Crystal & Space group & Case & Theory & Remark & Result & observed \\
\hline
V7Sn & I4/mmm & (100) surface, 8.5 Å film & PBEsol & - & computed E_gap 0.00 eV & - \\
NiSe & R-3m & sheet, 3 layers & rVV10 & - & work function 4.86 eV & - \\
VZnAgO4 & I-4 & (100) facet, 7.6 Å thin film & PBEsol & - & electron affinity 4.83 eV & - \\
CsLiMgS2 & I-4m2 & - & PBEsol & - & volume per atom 24.1 Å³ per atom & - \\
Pd2AsTe & P21/c & (100) facet, 8.1 Å thin film & HSE06 & - & computed E_gap 0.00 eV & - \\
InMoF6 & R-3 & substitutional Nb on the Mo site (NbMo), substituted fraction x = 1/4 & vdW-DF-C09 & - & computed energy separation between the highest filled and lowest empty states 0.114 eV & - \\
PdTe2 & Pa-3 & substitutional Cl on the Te site (ClTe), substituted fraction x = 1/16 & PBEsol & doubtful: it includes the strain energy of another functional's geometry & substitution energy 0.24 eV & - \\
CuLa3 & Pnma & - & HSE06 & - & average DOS within approximately ±0.4 eV of the Fermi level 0.964 states/eV per atom & - \\
CoSc & Pm-3m & (110) facet, 6.5 Å thin film & HSE03 & - & computed E_gap 0.00 eV & bulk CoSc (CsCl type, Pm-3m): band gap 0 eV (a metal, no gap) \\
PdPtTe3Se & P3m1 & two-dimensional (2D) nanosheet, layer number N = 1 & HSE06+D3(BJ) & doubtful & average DOS within approximately ±0.2 eV of the Fermi level 0.478 states/eV per atom & - \\
TiBaS4 & C2/c & - & HSE06 & - & a-axis length 7.026 Å; unit-cell parameter b 16.83 Å; c lattice constant 5.682 Å; theoretical density 3.112 g/cm^3; avg. NN distance rNN 2.319 Å; angle β between the conventional lattice vectors a and c 95.43 deg & - \\
In2Mg & C2/c & - & PBEsol & - & ΘD (elastic) 187.3 K & - \\
GaV2Ta & P4/mmm & substitutional Sn on the Ga site (Sn(Ga)), with 25% tin & PBEsol+SOC & - & average DOS within approximately ±0.4 eV of the Fermi level 0.907 states/eV per atom & - \\
Pb4CdTe5 & C2/m & (100) surface, 3.9 Å film & HISS & - & computed E_gap 0.53 eV & - \\
Cr7V6 & R-3m & substitutional Zr on the vanadium site (Zr(V)) (15-fold site), substituted fraction x = 1/24 & r2SCAN+rVV10 & - & substitution energy 0.49 eV & - \\
B5P2AsBi2 & P1 & - & r2SCAN & - & conduction-band effective mass 0.27 mₑ & - \\